With HSE, we obtain for monoclinic Na2NiO4Pb (space group P2/m, no. 10) a me* of 0.36 m_0.
Calculations on tetragonal CdPbSe3Sn (space group I4mm, no. 107) with GGA-PBEsol yield a formation enthalpy of -0.46 eV/atom.
With rev-vdW-DF2, we obtain for trigonal S3Se2Sn3Te (space group P3m1, no. 156) ((0001)-plane biaxial strain: -1.6%) an atomic volume of 25.0 Å³/atom.
With rVV10, we obtain for tetragonal FePt5Zn4 (space group P4/mmm, no. 123) a min. optical phonon freq. at Γ (imag. as negative) of 37.93 1/cm.
Calculations on rhombohedral GdHO (space group R-3m, no. 166) ((0001)-plane biaxial strain: +3%) with MACE-MPA-0 (machine-learned potential) yield a ΔE vs. the undeformed cell of 15.21 meV per atom and a direction-averaged in-plane stress σip (positive for tension) of 5.917 GPa.
Calculations on L12 Pd3Pu (space group Pm-3m, no. 221) with PET-OMat-S (machine-learned potential) (remark: not the ground state) yield a formation enthalpy of -0.65 eV/atom.
With PET-OMat-S (machine-learned potential), we obtain for orthorhombic Ca4Co3Ni (space group Pmm2, no. 25) an arithmetic mean of the Voigt and Reuss shear moduli of 22.49 GPa, a VRH Young's modulus of 57.35 GPa, a ν (Hill average) of 0.275, a longitudinal wave velocity of the polycrystalline aggregate of 4.429 km s⁻¹, a polycrystalline transverse sound velocity of 2.468 km s⁻¹ and a Debye temperature ΘD from the average sound velocity of 290.9 K.
Calculations on monoclinic CsI5Mg2 (space group C2, no. 5) with HSE yield a formation enthalpy of -1.39 eV/atom.
With HSEsol, we obtain for monoclinic C2H8MgN2O4S2 (space group P2_1/c, no. 14) (2 GPa) a theoretical band gap Eg of 5.33 eV.
Calculations on trigonal Bi2O6U (space group P-3m1, no. 164) ((0001)-plane biaxial strain: +1%) with GGA-PBEsol yield a me* of 4.31 m_0.
Calculations on tetragonal ordered Ta0.125Nb0.875 (space group I4/mmm, no. 139) with GGA-PBEsol yield a K0 of 186 GPa.
With MACE-MPA-0 (machine-learned potential), we obtain for trigonal Mg4O9Ta2 (space group P-3, no. 147) (remark: doubtful) a formation enthalpy of -2.80 eV/atom.